crystal; symmetry; functional; result
YPd₉Zn₂ intermetallic; P4/mmm, tetragonal; r2SCAN meta-GGA; "electrons per atom (filled shells, Y 4d) 2.0; band centre from the Fermi level (filled shells, Y 4d) -2.79 eV; electrons per atom (filled shells, Pd 4d) 9.4; band centre from the Fermi level (filled shells, Pd 4d) -2.56 eV; electrons per atom (filled shells, Zn 3d) 10; band centre from the Fermi level (filled shells, Zn 3d) -6.90 eV"
dysprosium iridium fluoride DyIrF₇; P2₁, monoclinic; r2SCAN meta-GGA; "net moment without 4f moments 1 μB per formula unit; magnetisation without 4f moments 0.091 T"